Computed values

initially bare α-MoO3(010), after replacing 5.4 O per nm² by S, 1.29 nm² cell by r2SCAN+rVV10 (remark: from a provisional projection; the slab may be too thin) -> ICOHP_avg,before of retained Mo–O back bonds for surface Mo that ends up bonded to 1 added S -5.58 eV, mean ICOHP per intact Mo–O back bond in the modified surface, surface Mo carrying 1 added S -5.70 eV
HCl-covered hexagonal La2O3(0001) (11.6 HCl per nm², starting from the bare surface), in-plane supercell area: 1.20 nm2 by r2SCAN+rVV10 (remark: a rebuilt layer, which a real surface needn't reach; from a provisional projection) -> mean ICOHP in the unmodified structure for the back bonds to O that remain intact when surface La binds 4 added Cl and is lifted -4.27 eV, ICOHP_avg of retained La–O back bonds following the modification step (lifted surface La coordinated by 4 introduced Cl) -3.32 eV
OH-covered m-ZrO2(001) with 7.5 nm⁻² bridge-bonded OH, after one-for-one Br-for-OH exchange of 1.9 OH nm⁻², in-plane supercell area: 1.07 nm2 by r2SCAN+rVV10 (remark: from a provisional projection) -> ICOHP_avg,before of retained Zr–O back bonds for surface Zr that ends up bonded to 1 added Br -4.44 eV, mean ICOHP per intact Zr–O back bond in the modified surface, surface Zr carrying 1 added Br -4.34 eV
α-quartz SiO2(10-10) with 7.6 vicinal silanols per nm², after adsorbing 6.1 HF per nm², in-plane supercell area: 1.31 nm2 by r2SCAN+rVV10 (remark: from a provisional projection) -> ICOHP_avg,before of retained Si–O back bonds for surface Si that ends up bonded to 1 added F -9.04 eV, mean ICOHP per intact Si–O back bond in the modified surface, surface Si carrying 1 added F -9.20 eV
Cl-substituted TiO2-terminated tetragonal SrTiO3(001), initially bare, with 2.5 O per nm² each swapped for 2 Cl, in-plane supercell area: 1.21 nm2 by r2SCAN+rVV10 (remark: from a provisional projection) -> ICOHP_avg,before of retained Ti–O back bonds for surface Ti that ends up bonded to 1 added Cl -4.93 eV, mean ICOHP per intact Ti–O back bond in the modified surface, surface Ti carrying 1 added Cl -4.74 eV
surface obtained from bare amorphous Al2O3 by removing 14.4 O per nm² and filling the vacated sites with S, in-plane supercell area: 1.11 nm2 by r2SCAN+rVV10 (remark: a rebuilt layer, which a real surface needn't reach; from a provisional projection; one patch of a glass that a learned potential made; the slab may be too thin) -> ICOHP_avg,before of retained Al–O back bonds for surface Al that ends up bonded to 1 added S -5.58 eV, mean ICOHP per intact Al–O back bond in the modified surface, surface Al carrying 1 added S -5.32 eV